{"compound": "InSbSe3", "system": "neutral Sb antisite on the Se site (Sb_Se) (next to 3 In and 3 Sb) in a sheet, calculated in a cell of 35 atoms", "method": "PBEsol", "remark": "doubtful", "work function Φ [eV]": 5.7}
{"compound": "Fe2Ni3", "system": "(001) film, about 13 Å thick ({110} on the underlying cubic axes), with Pd for the outermost Ni", "method": "AM05", "work function Φ [eV]": 4.3}
{"compound": "LiPd2Cu", "space_group": "Fm-3m", "system": "(110) surface, 8.5 Å film", "method": "r²SCAN", "work function Φ [eV]": 4.4}
{"compound": "trigonal WTiN", "space_group": "P3m1", "system": "(11-20) surface, thickness t = 4.5 Å", "method": "LDA", "work function Φ [eV]": 3.2}
{"compound": "anti-ThCr2Si2-type BiLa2O2", "system": "(101) surface, thickness t = 3.9 Å", "method": "PBEsol", "work function Φ [eV]": 3.1}
{"compound": "orthorhombic LaSb2", "space_group": "Cmce", "system": "(110) surface, thickness t = 6.6 Å", "method": "PBEsol", "work function Φ [eV]": 3.8}
{"compound": "orthorhombic PdSi", "system": "(100) surface, thickness t = 8.3 Å", "method": "PBEsol", "work function Φ [eV]": 4.9}
{"compound": "B1 ScN", "system": "(001) surface, thickness t = 13.5 Å", "method": "PBE", "work function Φ [eV]": 3.2}
{"compound": "trigonal SnPdNiAu", "space_group": "P3m1", "system": "(11-20) surface, thickness t = 4.0 Å", "method": "PBEsol", "work function Φ [eV]": 4.7}
{"compound": "In", "space_group": "Im-3m", "system": "(111) surface, 5.5 Å film", "method": "r2SCAN+rVV10", "work function Φ [eV]": 4.2, "expt.": "In (I4/mmm): work function 4 eV"}
{"compound": "trigonal VS2", "space_group": "P-3m1", "system": "2D sheet, 1L", "method": "LDA", "work function Φ [eV]": 5.7}
{"compound": "tetragonal Cu2SrSb2", "space_group": "P4/nmm", "system": "(100) surface, thickness t = 4.5 Å", "method": "r²SCAN", "work function Φ [eV]": 4.0}
{"compound": "trigonal AgW2", "space_group": "P-3m1", "system": "(11-20) surface, thickness t = 4.6 Å", "method": "LDA", "work function Φ [eV]": 5.0}
{"compound": "TiIn", "space_group": "P4/mmm", "system": "(110) surface, 10.5 Å film", "method": "PBE", "work function Φ [eV]": 4.1}
{"compound": "orthorhombic InCuAu", "space_group": "Cmcm", "system": "(001) surface, thickness t = 4.5 Å", "method": "PBE", "work function Φ [eV]": 4.4}
{"compound": "tetragonal Cu2Rh", "space_group": "I4/mmm", "system": "(001) surface, thickness t = 21.8 Å", "method": "PBEsol", "work function Φ [eV]": 4.4}
{"compound": "orthorhombic CdAg2", "space_group": "Immm", "system": "(001) surface, thickness t = 4.5 Å", "method": "PBEsol", "work function Φ [eV]": 4.3}
{"compound": "Cu2Sb-type AlMnGe", "system": "(100) surface, thickness t = 3.8 Å", "method": "optB86b-vdW", "work function Φ [eV]": 4.6}
{"compound": "cubic PaSO", "space_group": "F-43m", "system": "(110) surface, thickness t = 4.2 Å", "method": "r²SCAN", "remark": "doubtful: the cells may differ in a second way, such as a distortion that only some of them made, so their differences needn't come from the stated change", "work function Φ [eV]": 3.7}
{"compound": "orthorhombic PtSi", "space_group": "Pnma", "system": "(001) surface, 5.9 Å film", "method": "PBE", "work function Φ [eV]": 4.7, "expt.": "PtSi (Pnma): work function 5.4 eV (approximate mid-value of reported values)"}
{"compound": "cubic NiSi2", "space_group": "Fm-3m", "system": "(110) surface, thickness t = 5.7 Å", "method": "r²SCAN", "work function Φ [eV]": 5.1, "expt.": "NiSi2 (Fm-3m): work function 5.03 eV"}
{"compound": "orthorhombic FeTeS", "space_group": "Pmn2_1", "system": "(100) surface, thickness t = 5.4 Å", "method": "PBE", "remark": "doubtful", "work function Φ [eV]": 4.7}
{"compound": "trigonal CoI2", "space_group": "P-3m1", "system": "2D sheet, 4-layer stack", "method": "rev-vdW-DF2", "work function Φ [eV]": 4.8}
{"compound": "PtAs2", "system": "(001)-cut slab, ~11 Å thick, outermost As replaced by P", "method": "PBEsol", "work function Φ [eV]": 4.9}
{"compound": "trigonal Ga2ZnNi", "space_group": "P-3m1", "system": "(10-10) surface, thickness t = 13.3 Å", "method": "PBEsol", "work function Φ [eV]": 4.3}
{"compound": "NiAs-type NiBi", "system": "(10-10) surface, thickness t = 14.2 Å", "method": "PBEsol", "work function Φ [eV]": 4.2}
{"compound": "Ta2NbAl9", "space_group": "C2/m", "system": "(100) surface, 8.5 Å film", "method": "LDA", "work function Φ [eV]": 4.4}
{"compound": "monoclinic SnGa3", "space_group": "Cm", "system": "(010) surface, thickness t = 7.8 Å", "method": "PBE", "work function Φ [eV]": 4.2}
{"compound": "ordered Mg0.25Cd0.75", "system": "(0001)-cut slab, ~10 Å thick, outermost Mg replaced by Na", "method": "PBEsol", "work function Φ [eV]": 3.3}
{"compound": "rhombohedral AuPd", "space_group": "R-3m", "system": "(11-20) surface, thickness t = 7.0 Å", "method": "LDA", "work function Φ [eV]": 5.3}
{"compound": "TiB", "space_group": "Pnma", "system": "(001) surface, 4.6 Å film", "method": "PBE", "work function Φ [eV]": 3.8}
{"compound": "trigonal GeSSe", "space_group": "P3m1", "system": "2D sheet, 2-layer stack", "method": "LDA", "remark": "doubtful", "work function Φ [eV]": 5.8}